tetragonal Mn₂Ni₃Zn in No. 123 / DFT (PBEsol) (remark: doubtful) / magnetic moment 1.44 Bohr magnetons per atom